DFT results

1. CdBe2S2Se (Imm2), +1.6% uniaxial strain along [100], other dimensions held: DD-r2SCANH calculated lowest direct bandgap 3.380 eV
2. strontium orthoplumbate (Sr₂PbO₄) (P2₁/m): GGA-PBEsol (remark: doubtful) hole conductivity effective mass (directional harmonic mean) 2.922 m_0
3. Sn₃MgO₄ (Amm2): rVV10 (remark: without LO-TO splitting) ω_max(Γ) 545 cm^-1
4. SrMgZn₂Si₂ (C2/m): GGA-PBEsol V/N 19.5 A^3/atom